Q: What does AM05 give for Sr2AuCoSi2 (P-4m2) (remark: not the ground state)?
A: The magnetic moment is 0.17 μ_B/atom.

Q: What does GGA-PBEsol give for Co2MnNiB2 (Fmm2)?
A: The magnetic moment is 0.78 μ_B/atom.

Q: What does r²SCAN give for Rb2VBr4I2 (C2/m)?
A: The magnetic moment is 0.11 μ_B/atom.

Task: estimate the HSE result for MnZnS2 (P-4m2).
Answer: magnetic moment 0.00 μ_B/atom

Task: estimate the GGA-PBEsol result for MoRhNi (P6_3/mmc) (same cell size and shape as TaRhNi).
Answer: magnetic moment 0.26 μ_B/atom

Q: What does SOGGA give for ErSF (P4/nmm) (remark: not the ground state)?
A: The magnetic moment is 0.99 μ_B/atom.

Q: What does r²SCAN give for CoCu5 (C2/m)?
A: The magnetic moment is 0.31 μ_B/atom.

Q: What does HSE give for LaMn2Ge2N (Cmmm) (biaxial ε∥ = +2%, (001) plane)?
A: The magnetic moment is 0.00 μ_B/atom.

Task: estimate the r²SCAN result for Co2PdPt5 (I4/mmm) (+2.4% uniaxial strain along [001]).
Answer: magnetic moment 0.77 μ_B/atom

Task: estimate the GGA-PBEsol result for Mn4SSeTe2 (R3m).
Answer: magnetic moment 2.40 μ_B/atom

Task: estimate the GGA-PBEsol result for Mn2STe (Pmn2_1) (pressure: 1.5 GPa).
Answer: magnetic moment 2.26 μ_B/atom

Task: estimate the HSE result for V3Zn (Pm-3n) (same cell size and shape as V3Au).
Answer: magnetic moment 0.71 μ_B/atom